First-principles data

Calculations on Ti$_{6}$Al$_{3}$CN$_{2}$ (Cm) with MACE-MPA-0 (machine-learned potential) yield a Voigt–Reuss–Hill shear modulus of 98.22 GPa, an aggregate Young's modulus Y (VRH) of 241.5 GPa, a highest Γ-point phonon frequency of the simulation cell of 614.3 cm-1, an E$_{mix}$ (ref. Ti$_{2}$AlN and Ti$_{2}$AlC, both R3m) of -4.050 meV atom⁻¹, a Poisson's ratio (Hill) of 0.229 and a speed of sound (longitudinal, polycrystalline) of 8.135 km s⁻¹.